Nb2Mo2S5Se3 (P3m1)
functional: PBE+D2
remark: doubtful
density of states within about 0.4 eV of the Fermi energy: 0.382 states/eV per atom

aluminium, thin film exposing the (110) face, about 10 Å thick, with Co for the outermost Al
functional: DFT (PBE)
electron work function: 4.6 eV

tetragonal SrTiO3 (I4/mcm), (100) surface, 8.3 Å film
functional: HSE06 hybrid DFT
electron affinity: 3.2 eV
measured: SrTiO3 (Pm-3m): electron affinity 3.9 eV

MgZnSSe (P3m1), (11-20) surface, 4.1 Å film
functional: RPBE
remark: doubtful: it includes the strain energy of another functional's geometry
γ_surf: 0.3 J/m²

rhombohedral yttrium indium nitride (YInN2) (R-3m, no. 166), C-for-N substitution (C_N), 1 in 14
functional: DFT (PBEsol)
cell spin magnetic moment: 0.998 μ_B
largest local spin magnetic moment μ_spin: 0.242 μ_B

(11-20) trigonal niobium hemicarbide surface (P-3m1, no. 164), 7.8 Å film
functional: DFT (PBE)
electron work function: 3.4 eV

monoclinic ordered Hf0.5Zr0.5NCl (C2/m, no. 12), two-dimensional crystal, 2 layers
functional: PBE+D3(BJ)
cleavage energy: 0.3 J/m²

tetragonal cobalt cadmium silicide (Co2CdSi) (P4/mmm, no. 123), (110) facet, 5.9 Å film
functional: DFT (PBE)
γ_surf: 1.6 J/m²